First-principles data

We ran r²SCAN+rVV10 on single Ir atom on freestanding InSe monolayer with one Se vacancy in the top Se layer (remark: not checked against measurements) and found that its barrier to pass through the sheet from its deepest site is 3.51 eV.
When one Pd atom on suspended single-layer 1T-TiS2 with a closest-spaced pair of V_S, one per face is calculated with HSE06+rVV10 on r²SCAN+rVV10 geometries (remark: not checked against measurements; the empty opening is metastable; assumes that the spin changes freely), the barrier to pass through the sheet from its deepest site is 0.59 eV.
When one Ir atom on free-standing pristine monolayer 1T-PtSe2 is calculated with rev-vdW-DF2 on r²SCAN+rVV10 geometries (remark: not checked against measurements; may not be converged; a lower state that displaces an atom of the sheet isn't counted), the barrier to pass through the sheet from its deepest site is 1.45 eV.
We ran HSE06+rVV10 on r²SCAN+rVV10 geometries on one In atom on suspended single-layer 1H-MoTe2 containing one Mo vacancy (remark: not checked against measurements; assumes that the spin changes freely; leaving the opening costs more) and found that its barrier to pass through the sheet from its deepest site is 2.30 eV.
We ran r²SCAN+rVV10 on one yttrium atom on an unsupported, defect-free monolayer of InSe (remark: not checked against measurements; a lower state that displaces an atom of the sheet isn't counted) and found that its barrier to pass through the sheet from its deepest site is 1.93 eV.
When single W atom on suspended pristine single-layer 1H-WSe2, 4% biaxial tension applied is calculated with r²SCAN+rVV10 (remark: not checked against measurements; the top is a crossing of two electronic states; assumes that the spin changes freely), the barrier to pass through the sheet from its deepest site is 3.91 eV.
When single Sn atom on freestanding InSe monolayer with one Se vacancy in the top Se layer is calculated with rev-vdW-DF2 on r²SCAN+rVV10 geometries (remark: not checked against measurements; assumes that the spin changes freely), the barrier to pass through the sheet from its deepest site is 1.98 eV.
We ran RPBE on r²SCAN+rVV10 geometries on one Mo atom on free-standing monolayer 1T-PtS2 with one S vacancy in the upper face (remark: not checked against measurements; assumes that the spin changes freely; leaving the opening costs more; a lower state that displaces an atom of the sheet isn't counted) and found that its barrier to pass through the sheet from its deepest site is 2.06 eV.
We ran r²SCAN+rVV10 on Ir adatom on freestanding O-doped divacancy graphene with 4 O atoms substituted at the vacancy edge (remark: not checked against measurements; a lower state that displaces an atom of the sheet isn't counted) and found that its barrier to pass through the sheet from its deepest site is 1.89 eV.
We ran rev-vdW-DF2 on r²SCAN+rVV10 geometries on Mn adatom on free-standing 1H-MoSe2 monolayer with a MoSe_6 vacancy, one Mo removed with all six nearest Se (remark: not checked against measurements; the empty opening is metastable; leaving the opening costs more; a lower state that displaces an atom of the sheet isn't counted) and found that its barrier to pass through the sheet from its deepest site is 0.44 eV.
When Nb/1H-TaS2 monolayer with one upper-face S monovacancy (one Nb atom, no substrate) is calculated with r²SCAN+rVV10 on rev-vdW-DF2 geometries (remark: not checked against measurements; noisy, as this method makes the sheet falsely magnetic), the barrier to pass through the sheet from its deepest site is 2.50 eV.
When one Au atom on suspended single-layer 1H-WSe2 containing one W vacancy is calculated with HSE06+rVV10 on r²SCAN+rVV10 geometries (remark: not checked against measurements; leaving the opening costs more), the barrier to pass through the sheet from its deepest site is 0.29 eV.
When isolated Pt atom on defective free-standing ML 1T-SnS2 (one V_S, upper S sublayer) is calculated with rev-vdW-DF2 on r²SCAN+rVV10 geometries (remark: not checked against measurements), the barrier to pass through the sheet from its deepest site is 2.22 eV.
We ran RPBE on r²SCAN+rVV10 geometries on one Al atom on free-standing pristine monolayer 1T-PtSe2 (remark: not checked against measurements; may not be converged) and found that its barrier to pass through the sheet from its deepest site is 2.20 eV.
We ran rev-vdW-DF2 on r²SCAN+rVV10 geometries on one Ga atom on suspended single-layer 1T-PtS2 with a closest-spaced pair of V_S, one per face (remark: not checked against measurements; the empty opening is metastable; leaving the opening costs more) and found that its barrier to pass through the sheet from its deepest site is 1.25 eV.
When one Ga atom on suspended single-layer 1H-TaS2 containing one Ta vacancy is calculated with RPBE on rev-vdW-DF2 geometries (remark: not checked against measurements), the barrier to pass through the sheet from its deepest site is 2.30 eV.
We ran RPBE on rev-vdW-DF2 geometries on Ru/1H-NbS2 monolayer with one upper-face S monovacancy (one Ru atom, no substrate) (remark: not checked against measurements) and found that its barrier to pass through the sheet from its deepest site is 1.86 eV.
We ran r²SCAN+rVV10 on isolated Ru atom on defective free-standing ML 1T-TiS2 (one V_S, upper S sublayer) (remark: not checked against measurements; a lower state that displaces an atom of the sheet isn't counted) and found that its barrier to pass through the sheet from its deepest site is 1.62 eV.
When one molybdenum atom on an unsupported, defect-free monolayer of GaS is calculated with r²SCAN+rVV10 (remark: not checked against measurements; the top is a crossing of two electronic states; the highest hop lies on one face, not in the crossing; assumes that the spin changes freely), the barrier to pass through the sheet from its deepest site is 2.36 eV.
When one Sb atom on suspended single-layer 1H-MoSe2 containing one Mo vacancy is calculated with r²SCAN+rVV10 (remark: not checked against measurements; the top is a crossing of two electronic states; assumes that the spin changes freely; leaving the opening costs more), the barrier to pass through the sheet from its deepest site is 2.45 eV.
We ran r²SCAN+rVV10 on one Ti atom on free-standing pristine monolayer 1H-WSe2, at 6% biaxial tension (remark: not checked against measurements; may not be converged; the highest hop lies on one face, not in the crossing; assumes that the spin changes freely) and found that its barrier to pass through the sheet from its deepest site is 3.04 eV.
When single Ga atom on freestanding GaSe monolayer with one Se vacancy in the top Se layer is calculated with r²SCAN+rVV10 (remark: not checked against measurements; may not be converged), the barrier to pass through the sheet from its deepest site is 3.02 eV.
We ran r²SCAN+rVV10 on one Y atom on free-standing monolayer 1T-SnS2 with two S vacancies, one in each face and as close as they can be (remark: not checked against measurements) and found that its barrier to pass through the sheet from its deepest site is 2.62 eV.
We ran HSE06+rVV10 on r²SCAN+rVV10 geometries on one Ta atom on free-standing pristine hexagonal bilayer SiO2 (remark: not checked against measurements; a lower path may be missing; assumes that the spin changes freely) and found that its barrier to pass through the sheet from its deepest site is 2.42 eV.